Task: estimate the r2SCAN result for rhombohedral YCuO3 (yttrium copper oxide) in #167.
Answer: volume 10.6 Å³/atom